Computed values

We ran PBE on neutral tin on the lead site in Pb₂SnSiGe₄ (Amm2) (32-atom cell) and found that its mean radial shift ⟨Δr⟩ of the defect's first neighbours (negative if inward) is -0.061 Å and its maximum host-atom displacement is 0.069 Å.
When neutral zinc on the tin site in SnZnO₃ (R32) (40-atom cell) is calculated with PBEsol, the mean radial shift ⟨Δr⟩ of the defect's first neighbours (negative if inward) is 0.017 Å and the maximum host-atom displacement is 0.125 Å.